Crystal  Case  Theory  Remark  Result
freestanding (011)-oriented Hf0.5Zr0.5O2 thin film 8 cation layers thick, cut from the ferroelectric orthorhombic Pca2_1 phase  c-axis polarization, alternating hafnium and zirconium planes, HCl uptake of 1 per 37 Å² per side  r2SCAN+rVV10  not checked against measurements; it may have no barrier to the lower form; sensitive to the arrangement of H; only metastable; the k-mesh can miss a band edge  ionisation energy (polarization's positive face) 6.24 eV; electron affinity (polarization's positive face) 3.36 eV
a free-standing (011) film of 8 cation layers cut from polar orthorhombic (Pca21) ZrO2  polar axis c, bare  one-shot HSE06 on r2SCAN+rVV10 orbitals and geometries  not checked against measurements; it may have no barrier to the lower form; only metastable; the k-mesh can miss a band edge  ionisation energy (polarization's positive face) 5.49 eV; ionisation energy (polarization's negative face) 7.20 eV; electron affinity (polarization's positive face) 1.50 eV; electron affinity (polarization's negative face) 3.20 eV; calculated band gap (counting any surface states) 3.99 eV